{"formula": "Mg2HgTe3", "sg": "P3m1", "case": "(01-13) surface", "xc": "r²SCAN+rVV10", "remark": "perhaps lowered by a distortion", "specific surface energy [J/m2]": 0.43}